Calculated properties

Rb2CaSe2O8 (space group No. 166) (on the lattice of Rb2PbSe2O8) was studied in HSE, where its mean nearest-neighbour (NN) spacing equals 1.868 angstrom and its mean distance between the calcium site and the 6 closest atoms equals 2.561 angstrom. Within GGA-PBEsol, CeSF (space group P4/nmm) (+1.5% biaxial strain in the (001) plane, other dimensions held) is found to have a mean nearest-neighbour (NN) spacing of 2.651 angstrom, a min. S–1NN distance of 2.856 angstrom and a longest S–X distance (X = first-shell neighbor) of 3.460 angstrom. Within HSE, MgLa2SiO6 (space group No. 148) (-3.6% biaxial strain in the (0001) plane, other dimensions held) is found to have a mean nearest-neighbour (NN) spacing of 1.923 angstrom, a min. La–1NN distance of 2.493 angstrom and a longest La–X distance (X = first-shell neighbor) of 2.706 angstrom. Ti3VO8 (space group No. 71) (on the lattice of HfTi3O8) was studied in r²SCAN, where its mean nearest-neighbour (NN) spacing equals 1.968 angstrom and its mean distance between the vanadium site and the 6 closest atoms equals 1.980 angstrom. SrB2O4 (space group Cccm) (on the lattice of CaB2O4) was studied in r²SCAN, where its mean nearest-neighbour (NN) spacing equals 1.603 angstrom and its mean distance between the strontium site and the 8 closest atoms equals 2.474 angstrom. GaIn5As3Sb3 (space group No. 25) (on the lattice of GaIn5P3Sb3) was studied in GGA-PBEsol, where its mean nearest-neighbour (NN) spacing equals 2.598 angstrom and its mean distance between the arsenic site and the 4 closest atoms equals 2.607 angstrom. Within r²SCAN, NaCa3Ta2O9 (space group No. 164) (on the lattice of NaBa3Ta2O9) is found to have a mean nearest-neighbour (NN) spacing of 2.133 angstrom and a mean distance between the calcium site and the 12 closest atoms of 2.968 angstrom. Within GGA-PBEsol, EuZnSbF (space group No. 129) (+2.25% shear strain between [001] and [100]) is found to have a mean nearest-neighbour (NN) spacing of 2.596 angstrom, a min. Sb–1NN distance of 2.696 angstrom and a longest Sb–X distance (X = first-shell neighbor) of 2.725 angstrom. Within HSE06+D3, 2H-tungsten disulfide (space group No. 194) (+1.2% shear strain between [11-20] and [1-100]) is found to have a mean nearest-neighbour (NN) spacing of 2.386 angstrom, a min. W–1NN distance of 2.386 angstrom and a longest W–X distance (X = first-shell neighbor) of 2.396 angstrom. BaOsGeO6 (space group No. 149) (+2.4% shear strain between [1-100] and [11-20]) was studied in HSE, where its mean nearest-neighbour (NN) spacing equals 1.989 angstrom, its min. Ba–1NN distance equals 2.743 angstrom and its longest Ba–X distance (X = first-shell neighbor) equals 2.783 angstrom. Within HSE06+D3, ZrS2I2 (space group No. 2) (+1.5% biaxial strain in the (001) plane, other dimensions held) is found to have a mean nearest-neighbour (NN) spacing of 2.519 angstrom, a min. Zr–1NN distance of 2.583 angstrom and a longest Zr–X distance (X = first-shell neighbor) of 3.395 angstrom. In3Al3Se2Te4 (space group No. 8) (+1% biaxial strain in the (001) plane, other dimensions held) was studied in HSE06+D3, where its mean nearest-neighbour (NN) spacing equals 2.634 angstrom, its min. Al–1NN distance equals 2.507 angstrom and its longest Al–X distance (X = first-shell neighbor) equals 2.729 angstrom. PbSn4S5 (space group No. 12) (on the lattice of PbSn4Se5) was studied in r²SCAN, where its mean nearest-neighbour (NN) spacing equals 2.791 angstrom and its mean distance between the sulfur site and the 6 closest atoms equals 3.029 angstrom. Within r²SCAN, Ca4AgSnN2 (space group No. 38) (+2.4% uniaxial strain along [001], other dimensions held) is found to have a mean nearest-neighbour (NN) spacing of 2.494 angstrom, a min. Ca–1NN distance of 2.393 angstrom and a longest Ca–X distance (X = first-shell neighbor) of 2.525 angstrom. Ba2Ir3O8 (space group No. 12) (+2.4% biaxial strain in the (001) plane, other dimensions held) was studied in r²SCAN, where its mean nearest-neighbour (NN) spacing equals 2.116 angstrom, its min. Ir–1NN distance equals 2.008 angstrom and its longest Ir–X distance (X = first-shell neighbor) equals 2.123 angstrom. Within r²SCAN, Ta8NbV5 (space group Pm) (-3% uniaxial strain along [100], other dimensions held) is found to have a mean nearest-neighbour (NN) spacing of 2.623 angstrom, a min. Nb–1NN distance of 2.630 angstrom and a longest Nb–X distance (X = first-shell neighbor) of 2.841 angstrom. Within r²SCAN, Ca2VO4 (space group No. 139) (on the lattice of Sr2VO4) is found to have a mean nearest-neighbour (NN) spacing of 2.093 angstrom and a mean distance between the calcium site and the 9 closest atoms of 2.657 angstrom. Within r²SCAN, La2Co2Ga (space group No. 166) (on the lattice of La2Co2Si) is found to have a mean nearest-neighbour (NN) spacing of 2.555 angstrom and a mean distance between the gallium site and the 6 closest atoms of 2.360 angstrom. NiCo2Cu2Al (space group No. 44) (on the lattice of IrCo2Cu2Al) was studied in r²SCAN, where its mean nearest-neighbour (NN) spacing equals 2.415 angstrom and its mean distance between the nickel site and the 11 closest atoms equals 2.575 angstrom. Within r²SCAN, In2GaS (space group No. 63) (-3% biaxial strain in the (010) plane, other dimensions held) is found to have a mean nearest-neighbour (NN) spacing of 2.738 angstrom, a min. S–1NN distance of 2.659 angstrom and a longest S–X distance (X = first-shell neighbor) of 2.822 angstrom. ScHfGa (space group No. 129) (on the lattice of ScHfSn) was studied in r²SCAN, where its mean nearest-neighbour (NN) spacing equals 2.981 angstrom and its mean distance between the gallium site and the 9 closest atoms equals 3.013 angstrom. Within r2SCAN+rVV10, V2SSe3 (space group No. 31) (+3% biaxial strain in the (001) plane, other dimensions held) is found to have a mean nearest-neighbour (NN) spacing of 2.412 angstrom, a min. Se–1NN distance of 2.455 angstrom and a longest Se–X distance (X = first-shell neighbor) of 2.651 angstrom. Within r²SCAN, ZrNbF6 (space group No. 225) (on the lattice of TiNbF6) (remark: doubtful) is found to have a mean nearest-neighbour (NN) spacing of 2.010 angstrom and a mean distance between the zirconium site and the 6 closest atoms of 2.010 angstrom. Within r²SCAN, Ta2MoRu8Ni (space group P3m1) (on the lattice of Ta2MoCo8Ni) is found to have a mean nearest-neighbour (NN) spacing of 2.450 angstrom and an average distance from the Ru site to the atoms in its nearest-neighbour shell of 2.587 angstrom.